DFT results

formula & symmetry & case & functional & remark & result \\
\hline
cubic Ti$_{6}$AgAu & Pm$\bar{3}$ & superlattice, 1/1 stacking & EAM (force field) & - & highest Γ-point phonon frequency of the simulation cell 371.2 cm-1 \\
potassium chloride & - & - & r2SCAN meta-GGA & - & highest Γ-point phonon frequency of the simulation cell 144.9 cm-1 \\
monoclinic Zn$_{2}$InGaP$_{2}$O$_{2}$ & Pm & superlattice, 1/1 stacking & MACE-MPA-0 (machine-learned potential) & - & highest Γ-point phonon frequency of the simulation cell 388.3 cm-1 \\
trigonal Cs$_{3}$Rb$_{3}$TeSe$_{5}$ & P31m & superlattice, 1/1 stacking & PET-OMat-S+D3(BJ) (machine-learned potential) & - & highest Γ-point phonon frequency of the simulation cell 238.9 cm-1 \\
orthorhombic TiWSi$_{2}$O$_{8}$ & Imm2 & superlattice, 1/1 stacking & PET-OMat-S (machine-learned potential) & - & highest Γ-point phonon frequency of the simulation cell 878.6 cm-1 \\
laitakarite (Bi$_{4}$Se$_{2}$S) & - & - & GFN1-xTB (tight binding) & - & highest Γ-point phonon frequency of the simulation cell 288.1 cm-1 \\
orthorhombic HfZrFeNi & Amm2 & - & SevenNet-0 (machine-learned potential) & - & highest Γ-point phonon frequency of the simulation cell 216.4 cm-1 \\
cubic Zn$_{2}$Si & Fm$\bar{3}$m & - & GGA-PBEsol & - & highest Γ-point phonon frequency of the simulation cell 250.3 cm-1; polycrystalline Poisson's ratio ν (Hill average) 0.367; polycrystalline longitudinal sound velocity 4.649 km s⁻¹; transverse acoustic velocity v$_{T}$ in polycrystalline form 2.128 km s⁻¹; Debye temperature (elastic) 281.0 K \\
orthorhombic Pb$_{3}$SnSe$_{2}$S$_{2}$ & Pmm2 & superlattice, 1/1 stacking & PET-OMAD-S (machine-learned potential) & doubtful & highest Γ-point phonon frequency of the simulation cell 187.7 cm-1 \\
monoclinic SbTeSe & C2/m & - & GGA-PBEsol & - & highest Γ-point phonon frequency of the simulation cell 207.6 cm-1 \\
orthorhombic HgGeSe & Pmmn & - & PET-OMAD-S+D3(BJ) (machine-learned potential) & - & highest Γ-point phonon frequency of the simulation cell 191.5 cm-1 \\
BaSrCd2Sb4 & P4mm & 1 + 1 superlattice & GGA-PBEsol & - & highest Γ-point phonon frequency of the simulation cell 156.0 cm-1 \\
tetragonal Ca$_{2}$Mn$_{2}$SbAsH$_{2}$ & P4mm & superlattice, 1/1 stacking & SevenNet-l3i5 (machine-learned potential) & not the ground state; doubtful: it relaxed to a cell whose proportions differ from the given one's by over 8% & highest Γ-point phonon frequency of the simulation cell 696.1 cm-1 \\
orthorhombic Au$_{4}$CuIn & Cmmm & - & PET-OMat-S (machine-learned potential) & - & highest Γ-point phonon frequency of the simulation cell 153.9 cm-1 \\
MoWPt4Co2 & Amm2 & 1 + 1 superlattice & EAM (force field) & - & highest Γ-point phonon frequency of the simulation cell 220.9 cm-1 \\